{"formula": "VAl", "sg": "P21/m", "xc": "r2SCAN", "E_f [eV atom⁻¹]": -0.35}
{"formula": "tetragonal FeCaSrO₄", "sg": "I4mm, tetragonal", "xc": "r2SCAN", "mean combined spin moment of each Fe atom and the polarization it induces [Bohr magnetons]": 3.77}
{"formula": "CuAl6(PO4)4(OH)8·4H2O", "sg": "P-1", "xc": "r2SCAN+U", "nearest-neighbour H–O distance [Å]": 0.97, "nearest-neighbour P–O distance [Å]": 1.52, "nearest-neighbour Al–O distance [Å]": 1.81, "nearest-neighbour Cu–O distance [Å]": 1.90}
{"formula": "monoclinic Ti₂MgO₅", "sg": "C2/c, monoclinic", "xc": "r2SCAN shifted to the HSE06 gap", "direct optical absorption onset E_onset at 1 μm⁻¹ [eV]": 4.55, "calculated E_onset − E_g [eV]": 0.21, "direct optical absorption onset E_onset at 10 μm⁻¹ [eV]": 4.64, "direct contribution to the absorption coefficient at 589 nm [per μm]": 0.00, "ideal solar cell efficiency for a 0.5 μm thick absorber with direct absorption only [%]": 0.0}
{"formula": "cubic In₃Li₁₃", "sg": "Fd-3m, cubic", "xc": "r2SCAN", "In 5s electron count per atom (filled states)": 1.4, "band center ε_5s − E_F of occupied In states [eV]": -5.37, "In 5p electron count per atom (filled states)": 3.4, "band center ε_5p − E_F of occupied In states [eV]": -1.32}
{"formula": "tetragonal Bi₂IrZr₄", "sg": "I4/mcm, tetragonal", "xc": "r2SCAN", "Zr 4d electron count per atom (filled states)": 3.1, "band center ε_4d − E_F of occupied Zr states [eV]": -1.98, "Ir 5d electron count per atom (filled states)": 7.8, "band center ε_5d − E_F of occupied Ir states [eV]": -3.59, "Bi 6s electron count per atom (filled states)": 1.7, "band center ε_6s − E_F of occupied Bi states [eV]": -11.23}
{"formula": "CaCuGa", "sg": "Imm2", "xc": "r2SCAN", "nearest-neighbour Cu–Ga distance [Å]": 2.54, "nearest-neighbour Ca–Cu distance [Å]": 2.99, "nearest-neighbour Ca–Ga distance [Å]": 3.03}
{"formula": "ZnGa4Al5", "sg": "Pmmm", "xc": "r2SCAN", "bulk elastic modulus [GPa]": 76}
{"formula": "trigonal Ta₄Ca₅O₁₅", "sg": "P-3c1, trigonal", "xc": "r2SCAN", "Ta 5d electron count per atom (filled states)": 2.4, "mean energy of the filled tantalum 5d states measured from the valence band edge [eV]": -3.71, "O 2p electron count per atom (filled states)": 5.1, "mean energy of the filled oxygen 2p states measured from the valence band edge [eV]": -2.22}
{"formula": "monoclinic Na₂LuC₂O₆F", "sg": "C2/c, monoclinic", "xc": "r2SCAN shifted to the HSE06 gap", "static index of refraction (electronic only)": 1.58, "electronic part of the relative permittivity (ε_el)": 2.49, "refractive index at 589 nm": 1.59, "optical birefringence (λ → ∞)": 0.069, "589 nm birefringence": 0.072, "reciprocal dispersive power": 67}
{"formula": "Ba4Ir3Ag", "sg": "Pm", "xc": "r2SCAN", "elastic constant C46 [GPa]": 0.6}
{"formula": "orthorhombic Mn₃W₁₃", "sg": "Amm2, orthorhombic", "xc": "r2SCAN", "N(E_F) including spin-orbit coupling [per eV per atom]": 0.49, "E_coh (SOC) [eV atom⁻¹]": 6.66}
{"formula": "monoclinic Mo₃NbTa", "sg": "C2/m, monoclinic", "xc": "r2SCAN", "electronic DOS at the Fermi energy [per eV per atom]": 0.50}
{"formula": "monoclinic MnNaICl₂", "sg": "P2₁/m, monoclinic", "xc": "r2SCAN+U+rVV10", "b-axis hole mass m_h,b [m₀]": 0.46}
{"formula": "cubic VC", "xc": "r2SCAN", "absorptive part of the interband relative permittivity at 3 eV": 15, "absorptive part of the interband relative permittivity at 5 eV": 15}
{"formula": "tetragonal NaAcC₂N₄", "sg": "I422, tetragonal", "xc": "r2SCAN", "r²SCAN energy gap without spin-orbit interaction [eV]": 3.97}
{"formula": "tetragonal Zn₆TaZr", "sg": "P4/mmm, tetragonal", "xc": "r2SCAN", "mean Zr Bader volume [Å3]": 14.7, "mean Ta Bader volume [Å3]": 16.4, "mean Zn Bader volume [Å3]": 15.5}
{"formula": "orthorhombic Zn₃RhSr₂", "sg": "Pmm2, orthorhombic", "xc": "r2SCAN", "Rh 4d electron count per atom (filled states)": 9.0, "band center ε_4d − E_F of occupied Rh states [eV]": -1.78, "Zn 3d electron count per atom (filled states)": 10, "band center ε_3d − E_F of occupied Zn states [eV]": -7.40}
{"formula": "monoclinic C₁₉H₁₁Cl₂F₃N₄O", "sg": "Cc, monoclinic", "xc": "r2SCAN+rVV10", "C 2p electron count per atom (filled states)": 2.6, "mean energy of the filled carbon 2p states measured from the valence band edge [eV]": -4.77, "H 1s electron count per atom (filled states)": 0.7, "mean energy of the filled hydrogen 1s states measured from the valence band edge [eV]": -5.55, "O 2p electron count per atom (filled states)": 4.6, "mean energy of the filled oxygen 2p states measured from the valence band edge [eV]": -2.97}
{"formula": "monoclinic Ru₂ZnSr₆O₁₂", "sg": "C2/m, monoclinic", "xc": "r2SCAN", "elastic constant C46 [GPa]": 0.1}
{"formula": "triclinic C₈H₈Ag₂N₄O₅S", "sg": "P-1, triclinic", "xc": "r2SCAN with spin–orbit coupling", "valence-band spin splitting [meV]": 0.00, "VB spin-splitting coefficient α [eV Å]": 0.00, "conduction band spin-splitting energy [meV]": 0.00, "spin-splitting parameter α of the conduction band [eV Å]": 0.00}
{"formula": "trigonal Cs₃Sb₂Br₆Cl₃", "sg": "P-3m1, trigonal", "xc": "r2SCAN+rVV10", "energy spacing of the two uppermost valence bands [eV]": 1.33}
{"formula": "triclinic C₇H₁₃Cl₂N₃OPt", "sg": "P-1, triclinic", "xc": "r2SCAN+rVV10", "N 2p electron count per atom (filled states)": 3.8, "mean energy of the filled nitrogen 2p states measured from the valence band edge [eV]": -6.00, "H 1s electron count per atom (filled states)": 0.5, "mean energy of the filled hydrogen 1s states measured from the valence band edge [eV]": -6.11, "Pt 5d electron count per atom (filled states)": 8.5, "mean energy of the filled platinum 5d states measured from the valence band edge [eV]": -1.41}
{"formula": "monoclinic AuBrF₆", "sg": "P2₁, monoclinic", "xc": "r2SCAN+rVV10 shifted to the HSE06 gap", "RI at 589 nm (vibration direction 35° from a)": 1.60, "589 nm refractive index for polarization 44° off the c-axis": 1.80, "n (E ∥ b, λ = 589 nm)": 1.94}